Simulation summary

A sheet of ZrSeTe (two layers, turned 180°, Se over Te) was studied in LDA, where its work function equals 5.20 eV.

Within LDA, a sheet of FeBr2 (two layers, parallel, Br over a deeper Br) is found to have a work function of 5.26 eV.

Within rev-vdW-DF2, a two-dimensional (2D) nanosheet of GeSb₂S₄ (two monolayers stacked with a 180° twist, sulfur above antimony) (remark: doubtful) is found to have a work function of 4.92 eV.

A two-dimensional (2D) nanosheet of NbNBr (two monolayers stacked with a 180° twist, bromine above nitrogen) was studied in LDA (remark: doubtful), where its work function equals 5.09 eV.

Within rev-vdW-DF2, a two-dimensional (2D) nanosheet of GeBi₂Te₄ (bilayer, 0° twist, Te atop Te) (remark: doubtful) is found to have a work function of 4.43 eV.

Within rev-vdW-DF2, a sheet of TaS2 is found to have a work function of 6.15 eV.

A two-dimensional (2D) nanosheet of iridium oxide (IrO₂) (untwisted bilayer, O over a subsurface O site of the other layer) was studied in r2SCAN+rVV10, where its work function equals 6.70 eV.

Within LDA, a two-dimensional (2D) nanosheet of HfSTe (double layer, interlayer rotation 180°, Te–Te eclipsed across the interface) (remark: doubtful) is found to have a work function of 5.02 eV.

A two-dimensional (2D) nanosheet of GST124 (GeSb₂Te₄) (untwisted bilayer, Te over a subsurface Te site of the other layer) was studied in rev-vdW-DF2 (remark: doubtful), where its work function equals 4.41 eV.

Within PBE+D3(BJ), a two-dimensional (2D) nanosheet of ScBiSe₂Te (parallel bilayer, Te over a deeper Se site of the adjacent layer) (remark: doubtful: the run may have ended in a false, metastable or unconverged electronic or spin state) is found to have a work function of 6.20 eV.

A sheet of PtTe (two layers, parallel, Te over Pt) was studied in rev-vdW-DF2, where its work function equals 4.82 eV.

A two-dimensional (2D) nanosheet of VSSe (parallel-stacked bilayer, Se on top of S) was studied in revPBE (remark: doubtful), where its work function equals 5.34 eV.

Within rev-vdW-DF2, a two-dimensional (2D) nanosheet of cobalt ditelluride (CoTe₂) is found to have a work function of 5.11 eV.

A two-dimensional (2D) nanosheet of vanadium disulfide (VS₂) (two stacked monolayers, same orientation, sulfur over hollow sites) was studied in LDA (remark: doubtful), where its work function equals 6.29 eV.

A two-dimensional (2D) nanosheet of zinc indium sulfide (ZnIn₂S₄) (bilayer, 0° twist, S atop S) was studied in LDA (remark: doubtful), where its work function equals 7.08 eV.

A two-dimensional (2D) nanosheet of TiSSe (two monolayers stacked with a 180° twist, selenium above sulfur) was studied in PBE+D3(BJ) (remark: doubtful), where its work function equals 5.50 eV.

A two-dimensional (2D) nanosheet of niobium disulfide (NbS₂) (double layer, interlayer rotation 180°, S–S eclipsed across the interface) was studied in LDA, where its work function equals 6.33 eV.

Within PBE, a two-dimensional (2D) nanosheet of titanium disulfide (TiS₂) (double layer, interlayer rotation 180°, S–S eclipsed across the interface) is found to have a work function of 5.84 eV.

Within LDA, a two-dimensional (2D) nanosheet of Ge₂SbScSe₅ (parallel-stacked bilayer, Se on top of Sb) (remark: doubtful) is found to have a work function of 4.05 eV.

A two-dimensional (2D) nanosheet of titanium diselenide (TiSe₂) (untwisted bilayer, Se over a subsurface Se site of the other layer) was studied in SCAN, where its work function equals 5.46 eV.

A sheet of MoSTe (two layers, turned 180°, S over Te) was studied in PBE+D3(BJ) (remark: doubtful), where its work function equals 3.28 eV.

A two-dimensional (2D) nanosheet of PtNiSe₂ (two monolayers stacked with a 180° twist, selenium above platinum) was studied in LDA (remark: doubtful), where its work function equals 5.28 eV.

A sheet of NbSe2 (two layers, turned 180°, Se over Se) was studied in LDA, where its work function equals 5.80 eV.

A two-dimensional (2D) nanosheet of carbon (C) (bilayer, 0° twist, C atop C) was studied in rev-vdW-DF2 (remark: doubtful), where its work function equals 4.43 eV.